First-principles data

PbSi₃C₄ (P3m1), +1.5% [112̄0] uniaxial strain, lateral dimensions fixed
functional: PBE
remark: without LO-TO splitting
highest Γ-point phonon frequency: 868 1/cm

NbSiC₂ (R3m)
functional: PET-OMat-S (machine-learned potential)
remark: without LO-TO splitting
highest Γ-point phonon frequency: 702 1/cm